DFT results

BiFe2AlO6 (space group R3), neutral Al vacancy, 40-atom cell, from the pure elements | AM05 (remark: doubtful: it includes the strain energy of another functional's geometry) | ΔE_f 6.98 eV
Mg2SnS3 (space group Immm, #71), neutral S monovacancy (site 2 of 2), 30-atom cell, chemical potentials of the pure elements | r²SCAN | ΔE_f 3.39 eV
TaMoS4 (space group P-6m2, #187), neutral Mo monovacancy, 24-atom cell, chemical potentials of the pure elements | vdW-DF-C09 (remark: doubtful: it includes the strain energy of another functional's geometry) | ΔE_f 6.76 eV
WMoCuAl5 (space group P4/mmm, #123), neutral antisite Mo on the Al sublattice (next to 8 Al and 4 W), 32-atom cell, chemical potentials of the pure elements | r2SCAN+rVV10 (remark: doubtful: it includes the strain energy of another functional's geometry) | ΔE_f 1.44 eV
δ-TiH2 (space group Fm-3m), neutral H vacancy, 48-atom cell, H-rich | GGA-PBE (remark: doubtful: it includes the strain energy of another functional's geometry) | ΔE_f 0.73 eV
TaSi2C3 (space group P3m1, #156), neutral Si monovacancy (site 2 of 4), 48-atom cell, chemical potentials of the pure elements | PET-MAD-S 1.6 (machine-learned potential) | ΔE_f 6.82 eV
Mo2CB (space group R-3m, #166), neutral B monovacancy, 28-atom cell, chemical potentials of the pure elements | r²SCAN (remark: doubtful: it includes the strain energy of another functional's geometry) | ΔE_f -0.40 eV
Li3TlTe3 (space group Pm-3m, #221), neutral Te monovacancy, 28-atom cell, chemical potentials of the pure elements | GGA-PBEsol | ΔE_f -0.20 eV
HfZrTiN3 (space group P3m1), neutral N vacancy (next to 3 Ti and 3 Zr), 24-atom cell, from the pure elements | PET-OMat-S (machine-learned potential) | ΔE_f 3.01 eV
SnMoS4 (space group P-6m2, #187), neutral Sn self-interstitial, 24-atom cell, chemical potentials of the pure elements | MACE-MPA-0 (machine-learned potential) (remark: doubtful: it includes the strain energy of another functional's geometry) | ΔE_f 1.15 eV
Sn3Si5 (space group Amm2, #38), neutral Sn monovacancy (next to 3 Si and 1 Sn), in the silicon-rich limit, using a cell of 32 atoms | MACE-MPA-0 (machine-learned potential) | ΔE_f 1.64 eV
Ge7Sn (space group Pmn21, #31), neutral Ge monovacancy (site 1 of 7), in the germanium-rich limit, using a cell of 32 atoms | LDA (remark: doubtful: it includes the strain energy of another functional's geometry) | ΔE_f 1.89 eV
RuPd2NiGe2 (space group P-4m2), neutral Ge vacancy, 24-atom cell, from the pure elements | LDA (remark: doubtful: it includes the strain energy of another functional's geometry) | ΔE_f 3.24 eV
KCdSb (space group P4/nmm, #129), neutral K monovacancy, 24-atom cell, chemical potentials of the pure elements | r²SCAN | ΔE_f 1.78 eV
MoSeTe (space group P-3m1, #164), neutral antisite Mo on the Se sublattice, (0001) biaxial strain ε = +1.2% (indexed on the ordered crystal's axes), 24 atoms per cell, elemental reference states | PET-OMat-S (machine-learned potential) (remark: doubtful: it includes the strain energy of another functional's geometry) | ΔE_f 4.62 eV
Bi2Te3 (space group R-3m, #166), neutral Bi self-interstitial, 35-atom supercell at -2.25% equibiaxial strain parallel to (0001), Bi-rich growth conditions | PET-OMat-S+D3(BJ) (machine-learned potential) | ΔE_f 2.14 eV